compound  symmetry  functional  remark  result
Al(111)/LaRu2(111) junction  -  r²SCAN+rVV10  -  work of separation 3.49 J/m^2; shortest interfacial contact distance 2.46 Å; ΔΦ (Al relative to LaRu2) 1.29 eV
I4/mmm Ba4Sb2O(001) on Fm-3m SrO(100)  -  r²SCAN+rVV10  -  work of separation 0.563 J/m^2; shortest interfacial contact distance 2.67 Å; interface dipole Δ 1.02 eV
F-43m GaAs(110) on Fm-3m SrTe(100)  -  r²SCAN+rVV10  -  work of separation 0.300 J/m^2; shortest interfacial contact distance 2.79 Å; interface dipole Δ 0.731 eV
Pm-3m ScAl3(100) on C2/m Lu2Si2O7(110)  -  r²SCAN+rVV10 with HSE06 band edges  this method failed a lab check: a barrier's change between two metals on one substrate  electron barrier height 1.48 eV; hole barrier height 5.24 eV
Au(111)/Na2O(111) (antifluorite type)  -  r²SCAN+rVV10 with HSE06 band edges  -  electron barrier height 2.58 eV
Cmcm ZrSi(010) on Fm-3m CsH(110)  -  r²SCAN+rVV10 with HSE06 band edges  this method failed a lab check: a barrier's change between two metals on one substrate  electron barrier height 0.831 eV; hole barrier height 2.39 eV
LaH2(111)/Co2AlSi2(0001) junction  -  r²SCAN+rVV10  -  work of separation 2.69 J/m^2; shortest interfacial contact distance 1.75 Å; ΔΦ (LaH2 relative to Co2AlSi2) -2.37 eV
YB6(110)/InGaAs2(001) [zincblende (100)] junction, fit 4  -  r²SCAN+rVV10  -  shortest interfacial contact distance 2.06 Å; interface dipole Δ 1.21 eV
PtIn2(111)/TiSi2(021) [Cmcm] junction  -  r²SCAN+rVV10  -  work of separation 1.79 J/m^2; shortest interfacial contact distance 2.45 Å; ΔΦ (PtIn2 relative to TiSi2) -0.697 eV
1L-GeS/1L-PdS2  -  r²SCAN+rVV10 with HSE06 band edges  -  barrier height for electrons going from PdS2 to GeS 0.817 eV
Ru(0001) on Si-ended La2SiO5(010) (X1 oxyorthosilicate structure)  -  r²SCAN+rVV10  -  interface spacing 2.02 Å
R-3m RbSmO2(10-14) on R-3c Al2O3(11-23)  -  r²SCAN+rVV10  -  work of separation 1.90 J/m^2; shortest interfacial contact distance 1.74 Å; interface dipole Δ -2.47 eV
Ag(111) on SiO2(110) (rutile structure)  -  r²SCAN+rVV10  -  interface spacing 2.22 Å
SrRuO3(010)/CuBSe2(101) interface  -  r²SCAN+rVV10 with HSE06 band edges  this method failed a lab check: a barrier's change between two metals on one substrate  electron barrier height 1.79 eV; hole barrier height 0.558 eV
ZnSiAs2(100)/MgIn2S4(100) heterointerface  -  r²SCAN+rVV10 with HSE06 band edges  -  barrier height for holes going from ZnSiAs2 to MgIn2S4 1.74 eV; barrier height for electrons going from MgIn2S4 to ZnSiAs2 0.702 eV
Cu(100)/SrTe(100) interface, fit 2  -  r²SCAN+rVV10 with HSE06 band edges  this method failed a lab check: a barrier's change between two metals on one substrate  electron barrier height 0.631 eV; hole barrier height 1.57 eV
R-3m RbLaSe2(10-14) on I-42d CuGaS2(101)  -  r²SCAN+rVV10 with HSE06 band edges  -  barrier height for holes going from RbLaSe2 to CuGaS2 -0.480 eV; barrier height for electrons going from CuGaS2 to RbLaSe2 0.207 eV
TaV2C  Cmcm  r2SCAN  -  energy released on reaction with solid magnesium 0.00 eV per Mg atom; first-step magnesium uptake by weight of starting material 0.0 %
Nb(100)/In2Ge2O7(010) interface, fit 2  -  r²SCAN+rVV10 with HSE06 band edges  this method failed a lab check: a barrier's change between two metals on one substrate  electron barrier height 0.0566 eV; hole barrier height 3.82 eV
P21/m ZrS3(001) on Pnma K2SO4(010)  -  r²SCAN+rVV10  -  work of separation 0.269 J/m^2; shortest interfacial contact distance 3.08 Å; interface dipole Δ 0.0307 eV
P-4m2 InGaP2(100) [zincblende (110)] on Fd-3m Si(110), fit 3  -  r²SCAN+rVV10 with HSE06 band edges  -  barrier height for holes going from InGaP2 to Si -0.169 eV; barrier height for electrons going from Si to InGaP2 0.496 eV
trigonal Pr2O3(0001)/AgBr(111) junction  -  r²SCAN+rVV10  -  work of separation 1.01 J/m^2; shortest interfacial contact distance 2.06 Å; interface dipole Δ -1.76 eV
LaS(100)/Ti3Al(0001) junction  -  r²SCAN+rVV10  -  work of separation 1.85 J/m^2; shortest interfacial contact distance 2.53 Å; ΔΦ (LaS relative to Ti3Al) -2.38 eV
Pb(111)/HfO2(110) (polar orthorhombic hafnia structure)  -  r²SCAN+rVV10  -  interface spacing 2.62 Å